| Formula | Symmetry | Case | Method | Remark | Result |
|---|---|---|---|---|---|
| a-In-Ga-O (cation ratio In:Ga = 1:2) | - | O atom (bonded to 1 In and 2 Ga; 3.85 Å from the defect) at an O vacancy (charge +2; the missing O was bonded to 2 In and 1 Ga; nearest metals In at 2.1 Å, Ga at 2.2 Å, In at 2.5 Å, In at 2.9 Å and In at 3.1 Å) | HSE06 on r2SCAN geometries | such values missed their lab check; a learned potential made the glass; includes a lasting rearrangement of the glass | quadrupole coupling C_Q of ¹⁷O 4.22 MHz |
| amorphous In2O3 | - | O atom (bonded to 4 In; 3.68 Å from the defect) at interstitial H (charge +1; as a hydroxyl; nearest metals In at 2.4 Å, In at 2.6 Å, In at 2.7 Å, In at 2.9 Å and In at 3.0 Å) | LAK on r2SCAN geometries | such values missed their lab check; a learned potential made the glass | quadrupole coupling C_Q of ¹⁷O -3.20 MHz |
| rutile tin dioxide | #136 | S at the O position (S_{O}), N↑ − N↓ equivalent to 0 μB at q = +2 and 1 μB at q = +1, higher-lying local minimum at q = +2 | HSE06 hybrid DFT | one charge is never the lowest (negative U); a lower electronic state was found; one vibration describes it poorly; such barriers missed their lab check, and real ones can be far lower | classical capture barrier from the configuration-coordinate curves (electron capture at charge +2) 0.26 eV; classical capture barrier from the configuration-coordinate curves (hole capture at charge +1) 0.56 eV |
| V2N | P-31m | Pt migration by the vacancy mechanism, on V's site, paired with a vacancy of V | r2SCAN meta-GGA | - | Bader charge of Pt (in the lowest state) -0.76 e; magnetic moment of Pt (in the lowest state) 0 μB; relaxation volume (in the lowest state) 0.1 Å³; shortest Pt-N distance (in the lowest state) 2.10 Å; shortest Pt-V distance (in the lowest state) 2.63 Å |
| a-In-Zn-O (cation ratio In:Zn = 1:1) | - | In atom (bonded to 6 O; 3.80 Å from the defect) at an O vacancy holding one H (charge -1; as H on metal; the missing O was bonded to 3 In; nearest metals In at 2.1 Å, In at 2.2 Å, In at 2.3 Å, Zn at 3.1 Å and Zn at 3.2 Å) | r2SCAN meta-GGA | such values missed their lab check, which had only other elements; a learned potential made the glass; it may ionize in a larger cell; metals trap two of the electrons, and in HSE06 such forms are almost never as stable as charge +1 | quadrupole coupling C_Q of ¹¹⁵In -76 MHz; field-gradient asymmetry η 0.72 |
| H at an O vacancy near the interface of SiO₂ with Si-strained Si₀.₇₅Ge₀.₂₅(001) | - | depth in a-SiO₂ = 1.8 Å, relative to interface 1 | HSE06 hybrid DFT | one site in one model; its depth differs with its charge; this method missed its lab check | transition level above valence band of Si0.75Ge0.25 (+1/0) 0.45 eV; transition level above valence band of Si0.75Ge0.25 (0/-1) 0.78 eV |
| substrate-free HfO₂ film with a thickness of 5 cation layers, cut parallel to the (111) plane of the polar Pca21 crystal | - | c-axis polarization, NH-for-O substitution on both sides of the slab (4 per side, cell area 45 Å²) | r2SCAN+rVV10 | not checked against measurements; sensitive to the arrangement of H; the k-mesh can miss a band edge | electron affinity (from the bulk band edge, polarization's negative face) 1.23 eV |
| amorphous In-Ga-Zn-O (In:Ga:Zn = 2:3:1) | - | Ga atom (bonded to 5 O; 3.68 Å from the defect) at an O vacancy holding one H (charge -1; as H on metal; the missing O was bonded to 2 In, 1 Ga and 1 Zn; nearest metals In at 2.1 Å, Zn at 2.1 Å, Ga at 2.3 Å, In at 2.9 Å and Ga at 3.4 Å) | r2SCAN meta-GGA | such values missed their lab check; a learned potential made the glass; it may ionize in a larger cell; metals trap two of the electrons, and in HSE06 such forms are almost never as stable as charge +1 | quadrupole coupling C_Q of ⁷¹Ga -21.0 MHz; field-gradient asymmetry η 0.77 |
| alpha-alumina | #167 | Ge–Zn defect pair (Ge_{Al}–Zn_{Al}), most stable geometry for each charge state | HSE06 hybrid DFT | not checked against measurements | lowest principal value of the elastic dipole (positive if it expands the crystal) (charge 0) 8.6 eV; middle principal value of the elastic dipole (positive if it expands the crystal) (charge 0) 11.0 eV; highest principal value of the elastic dipole (positive if it expands the crystal) (charge 0) 11.0 eV |
| silicon carbide | #216 | under equibiaxial tensile strain in the (100) plane, relaxed along the normal | DFT (PBEsol) | - | mean in-plane true stress (at 0.8% biaxial strain) 3.36 GPa; mean in-plane true stress (at 2% biaxial strain) 8.05 GPa; mean in-plane true stress (at 4% biaxial strain) 15.0 GPa; mean in-plane true stress (at 6% biaxial strain) 21.2 GPa; mean in-plane true stress (at 8% biaxial strain) 26.6 GPa; mean in-plane true stress (at 10% biaxial strain) 31.4 GPa |
| hexagonal gallium nitride | - | Ru at the Ga position (Ru_{Ga}), charge -1, spin 2, about Cs symmetry, nucleus: Ga with 4 N at 1.90 to 1.96 Å, 3.24 Å from the atom with the most spin, mean of 2 alike | HSE06 hybrid DFT | the ground state is unsure | quadrupole coupling eQVzz/h of ⁶⁹Ga -11.0 MHz; field-gradient asymmetry η 0.20; net spin on the atom (in its Voronoi cell) 0.008 electrons; net s spin on the atom (in its PAW sphere) 0.001 electrons; net p spin on the atom (in its PAW sphere) 0.002 electrons; net d spin on the atom (in its PAW sphere) 0.004 electrons |
| parallel-oriented vdW heterobilayer of CdCl₂ on GaSe whose stacking order changes from AbbA BcA to AbbA CaB by in-plane translation | - | stacking notation starts at the bottom, capitals mark anions, common in-plane lattice imposed on the layers | DFT-LDA | not checked against measurements | lattice constant 3.719 Å; change in the electrostatic potential step (vacuum above minus below) 9.5 mV; switchable 2D polarization (half the magnitude of the change in the vertical dipole per area) 0.042 pC/m; sliding barrier (out of AbbA CaB stacking) 12.52 meV per unit cell; sliding barrier per area (out of AbbA CaB stacking) 1.045 meV/Å²; sliding barrier (out of AbbA BcA stacking) 11.89 meV per unit cell |
| interstitial F at the coincident interface between θ-phase CuAl₂(001) with Al termination and WC-prototype TaN(0001) with N termination | - | A = 1.08 nm² per solute, coincidence lattice of 3:15 surface meshes, azimuthal rotation 15°, TaN strained by 0.1% and -3.7% | DFT (PBEsol) | not checked against measurements; an idealized interface, with no sites tried inside the TaN; it's nearly two separate defects in one place | segregation energy from an interstitial site in bulk CuAl2 (negative if bound) (most stable site) -0.95 eV |
| Ge(111):F with one F per top Ge | - | etch step (*Ge)3GeF + HCl(g) → (*Ge)2GeClF + *GeH (HCl breaking the Ge-Ge back bond), A = 1.25 nm² per surface cell | transition-state theory on r2SCAN+rVV10 | this method missed its lab check on barriers | log10 of the rate of crossing the barrier in s⁻¹ (from the gas at 1 Torr, per free site, 25 °C) -19.1; log10 of the rate of crossing the barrier in s⁻¹ (from the gas at 1 Torr, per free site, 250 °C) -9.7; log10 of the rate of crossing the barrier in s⁻¹ (from the gas at 1 Torr, per free site, 600 °C) -4.6; log10 of the rate constant of crossing the barrier in s⁻¹ (from the adsorbed state, 25 °C) -12.1 |
| MoO(OH)Br₂* on Si-terminated Mo₅Si₃(110) | - | - | optB88-vdW//rev-vdW-DF2 | the same calculation in rev-vdW-DF2 missed its lab check; some starts fell apart, so it may be short-lived | formation energy (against Mo(s), HBr(g), H2O(g) and H2(g)) -4.46 eV |
| Ta self-diffusion along the Σ11 (332)[1-10] symmetric tilt grain boundary in bcc Ta | - | - | r2SCAN meta-GGA | this method missed its lab check | formation energy of the Ta vacancy 1.75 eV; formation energy of the Ta self-interstitial 2.19 eV |
| bare W(110) | - | Cl atom (bonded to Si) of intact adsorbed Si(nPr)Cl3, coverage 0.88 per nm² | RPBE ΔSCF on r2SCAN+rVV10 geometries | not checked against measurements; at best metastable, as a reacted form is lower; a charge-transfer final state, so the main line may lie higher | core-level Cl 2p3/2 binding-energy shift (relative to Cl bonded to Si in gaseous Si(nPr)Cl3, after adding the adsorbate-free surface's work function) -0.76 eV |
| N vacancy near the amorphous Al₂O₃/amorphous Si₃N₄ interface | - | d = 5.2 Å from interface 2 into a-Si₃N₄, local coordination 3 × Si | HSE06 hybrid DFT | one site in one model | net spin moment (charge state +2) 1 μB; shortest distance across the vacancy, Si-Si (charge state +2) 2.98 Å; largest Hirshfeld spin of one atom, on Si (charge state +2) 0.35 μB |
| HZO | #7 | Sc–Si defect pair (Sc_{Hf}–Si_{Hf}), polar orthorhombic phase, Hf and Zr in alternate (001) planes, charge 0, spin 1/2, about C1 symmetry, nucleus: O with 1 Si at 1.76 Å, 1 Zr at 2.50 Å and 1 Sc at 2.80 Å, with the most spin | HSE06 hybrid DFT | a lower, rearranged state exists | isotropic ¹⁷O hyperfine coupling a -49.8 MHz; axial ¹⁷O hyperfine coupling b (A∥ = a + 2b) -114 MHz; quadrupole coupling eQVzz/h of ¹⁷O -11.3 MHz; field-gradient asymmetry η 0.80; net spin on the atom (in its Voronoi cell) 0.732 electrons; net s spin on the atom (in its PAW sphere) 0.012 electrons |
| O on N's site with added H near the interface of Al2O3 on GaN(0001) | - | d = 4.1 Å into GaN, interface 1: Ga-polar GaN(0001)/Al₂O₃ | HSE06 hybrid DFT | one site in one model; shallow levels aren't counted; the passivant doesn't stay bonded at the defect; its depth differs with its charge | stable charge with the Fermi level at the VBM of GaN 2 e; stable charge with the Fermi level at the CBM of GaN 0.00 e |
| monoclinic zirconia | #14 | Ru at the Zr position (Ru_{Zr}), charge +2, spin 1, about C1 symmetry, nucleus: Zr with 7 O at 2.04 to 2.27 Å, 3.45 Å from the atom with the most spin | DD-PBE0 on HSE06 geometries | the ground state is unsure | net spin on the atom (in its Voronoi cell) 0.002 electrons |
| aqueous In(OH)₂(H₂O)-AsH₂ + OH⁻ reaction (In–As cleavage, InAs cluster model) | - | with 2 extra water molecules treated explicitly, 1 mol L⁻¹ etchant, via hydrolysis | ωB97M-V/C-PCM//B3LYP-D4 | this method missed its lab check; no saddle was found, so a constrained structure stands in for it; includes the metal's uptake of water; the metal may hold too few waters | Gibbs energy of the first transition state relative to the separated reactants (In-O forms and In-As breaks, 25 °C) 35.5 kJ/mol |
| the aqueous cleavage of the Si-N bond of Si(NH2)3-NH2 (a cluster model of silicon nitride) by F⁻ | - | 3 further explicit waters, etchant at 1 mol/L, associative path | ωB97M-V/C-PCM//B3LYP-D4 | this method missed its lab check | Gibbs energy of the third intermediate relative to the separated reactants (adduct, 25 °C) 44.7 kJ/mol |
| gas-phase reaction Mg(SiH3)2 → Mg(SiH3) + SiH3 | - | - | a collision-limit estimate on r2SCAN-D4//PBE0-D3(BJ) | not checked against measurements | log10 of an upper bound on the high-pressure rate constant in s⁻¹ (300 °C) -2.9; log10 of an upper bound on the high-pressure rate constant in s⁻¹ (400 °C) 0.1 |